DFT results

Cu2HgSnTe2Se2 (space group C2) by HSE06+D3 -> magnetic moment per atom 0.00 μB/atom
C6H4O4N2 (space group P-1) by r²SCAN+rVV10 -> magnetic moment per atom 0.00 μB/atom
Ni2Si3 (space group P63/mmc) by r2SCAN meta-GGA -> magnetic moment per atom 0.00 μB/atom
Cs2AuZn2 (space group P3m1) by rev-vdW-DF2 -> magnetic moment per atom 0.00 μB/atom
Y4TlInSe2 (space group P-6m2) by r2SCAN meta-GGA -> magnetic moment per atom 0.00 μB/atom
ZrWTc2 (space group Fm-3m) by r2SCAN meta-GGA -> magnetic moment per atom 0.00 μB/atom
BiTaO4 (space group P-1) by r2SCAN meta-GGA -> magnetic moment per atom 0.00 μB/atom
Pd2AgBi (space group Pmma) by r²SCAN+rVV10 -> magnetic moment per atom 0.00 μB/atom
Pb5Zr2Ti3O15 (space group Pmm2) by HSE06 hybrid DFT -> magnetic moment per atom 0.00 μB/atom
Ca2NiGe2 (space group C2/m) by GGA-PBEsol -> magnetic moment per atom 0.00 μB/atom
shimazakiite-4O (Ca2B2O5) by r2SCAN meta-GGA -> magnetic moment per atom 0.00 μB/atom
NbPd6Cd (space group P4/mmm) by r2SCAN meta-GGA -> magnetic moment per atom 0.00 μB/atom
Tl6PbI8 (space group Fm-3m) by r²SCAN+rVV10 -> magnetic moment per atom 0.00 μB/atom
Ta3CoAl2C (space group Fd-3m) by r2SCAN meta-GGA -> magnetic moment per atom 0.00 μB/atom
Ba2SrMoO6 (space group P21/c) by r2SCAN meta-GGA -> magnetic moment per atom 0.00 μB/atom
Ti8O13 (space group R-3) by r²SCAN+rVV10 -> magnetic moment per atom 0.00 μB/atom
Ni7VS16 (space group R-3) by r2SCAN meta-GGA (remark: the magnetic order is undecided) -> magnetic moment per atom 0.04 μB/atom
La2Pt3Si (space group Pmc21) by r2SCAN meta-GGA -> magnetic moment per atom 0.00 μB/atom
Ba2MoO5 (space group P1) by HSE06 hybrid DFT -> magnetic moment per atom 0.00 μB/atom
ordered inverse spinel Mn2TiO4 by r²SCANh -> magnetic moment per atom 0.00 μB/atom; vs expt.: Mn2TiO4 (spinel, Fd-3m): saturation moment per atom 0.071 μB (4.2 K, saturation)
Mg4Sb2Te (space group I-42d) by r²SCAN+rVV10 -> magnetic moment per atom 0.00 μB/atom
Y6Bi17CrO36 (space group P1) by r2SCAN meta-GGA (remark: the magnetic order is undecided) -> magnetic moment per atom 0.05 μB/atom
Pd8Bi (space group I4/mmm) by r2SCAN meta-GGA -> magnetic moment per atom 0.00 μB/atom
Ti10Ge3Si3 (space group P-62m) by r2SCAN meta-GGA -> magnetic moment per atom 0.00 μB/atom